DFT results

transition-state theory on ωB97M-V//r²SCAN+rVV10 run on a-SiO2 with a surface OH coverage of 4.1 per nm², reaction O-H* + Ru(PhEt)(Et-chd) → O-Ru(Et-chd)(PhEt·H)* (Ru(PhEt)(Et-chd) = (1-ethyl-1,4-cyclohexadiene)(ethylbenzene)ruthenium), cell footprint 1.45 nm², gas pressure set to 10 Pa (remark: r2SCAN+rVV10 missed its lab check on sticking probabilities; a lower path may exist; an approximate top, which may be no true saddle; one patch of a glass that a learned potential made; the adsorbed and transition states count from slightly different forms of the surface; the slab has a lower form; with estimated vibrations) finished: log10 k_fwd (k_fwd in s⁻¹, adsorbed reactant) at 250 °C = -1.2
transition-state theory on ωB97M-V//r²SCAN+rVV10 run on β-phase Si3N4(0001) covered by 6.0 OH and 6.0 NH per nm², reaction O-[C4H12NSi]* + Hf(NMe2)4 → O-Hf(NMe2)3* + [C4H12NSi]NMe2 (Hf(NMe2)4 = tetrakis(dimethylamido)hafnium) at a full inhibitor layer of bis(dimethylamino)dimethylsilane (bound by SiMe2(NMe2)2 + H* → SiC4H12N* + C2H7N; 2.0 per nm²), less one molecule per cell,, cell footprint 1.50 nm², gas pressure set to 10 Pa (remark: not checked against measurements; a structure isn't fully relaxed; an upper limit; from a constrained structure, not a true saddle; the slab has a lower form; the true top may be higher; with estimated vibrations) finished: log10 k_fwd (k_fwd in s⁻¹, adsorbed reactant) at 250 °C = -6.7
transition-state theory on optB88-vdW//r²SCAN+rVV10 run on a-HfO2 with a surface OH coverage of 6.7 per nm², reaction [C4H4N]* + Hf(NMe2)4 → NMe2* + [C4H4N]Hf(NMe2)3 (Hf(NMe2)4 = tetrakis(dimethylamido)hafnium) at a full inhibitor layer of pyrrole (bound by pyrrole + OH* → C4H4N* + H2O; 3.3 per nm²), less one molecule per cell,, cell footprint 1.19 nm², gas pressure set to 10 Pa (remark: not checked against measurements; from a constrained structure, not a true saddle; one patch of a glass that a learned potential made; the products lie above the transition state; with estimated vibrations) finished: log10 k_fwd (k_fwd in s⁻¹, adsorbed reactant) at 250 °C = -0.6
transition-state theory on optB88-vdW//r²SCAN+rVV10 run on bare Cu(111), reaction RuO4 → RuO3* + O* at a full inhibitor layer of benzenethiol (bound by PhSH → C6H5S* + ½ H2; 5.4 per nm²), less one molecule per cell,, 1.48 nm² cell, gas at 10 Pa (remark: not checked against measurements; from a constrained structure, not a true saddle; the adsorbed precursor is ionized, so this holds only at about one per cell; the inhibitors move aside, over an unknown barrier; the top may be a constrained point on the way into the layer; with estimated vibrations) finished: log10 k_fwd (k_fwd in s⁻¹, adsorbed reactant) at 250 °C = 1.9
transition-state theory on HSE06-D3(BJ)//r²SCAN+rVV10 run on a-Al2O3 with a surface OH coverage of 7.2 per nm², reaction O-H* + Si3H8 → O-SiH2(SiH3)* + SiH4, cell footprint 1.11 nm², gas pressure set to 10 Pa (remark: r2SCAN+rVV10 missed its lab check on sticking probabilities; a higher saddle may lie on the way; includes a surface proton's move; one patch of a glass that a learned potential made; other bonds change too; the slab has a lower form; with estimated vibrations) finished: log10 k_fwd (k_fwd in s⁻¹, adsorbed reactant) at 250 °C = 2.3
transition-state theory on optB88-vdW//r²SCAN+rVV10 run on a-Ta2O5 with a surface OH coverage of 4.7 per nm², reaction HfCp2Cl2 → Hf(C5H5)2Cl* + Cl* (HfCp2Cl2 = dichlorobis(cyclopentadienyl)hafnium), cell footprint 1.27 nm², gas pressure set to 10 Pa (remark: r2SCAN+rVV10 missed its lab check on sticking probabilities; one patch of a glass that a learned potential made; the slab has a lower form) finished: log10 k_fwd (k_fwd in s⁻¹, adsorbed reactant) at 250 °C = 7.0
transition-state theory on rev-vdW-DF2//r²SCAN+rVV10 run on TiN (100), bare, reaction [C4H7O]* + HfCl4 → Cl* + [C4H7O]HfCl3* at a full inhibitor layer of butanal (bound by butanal → C4H7O* + ½ H2; 5.6 per nm²), cell footprint 1.78 nm², gas pressure set to 10 Pa (remark: not checked against measurements; from a constrained structure, not a true saddle; its electronic state is in doubt; with estimated vibrations) finished: log10 k_fwd (k_fwd in s⁻¹, adsorbed reactant) at 250 °C = -2.0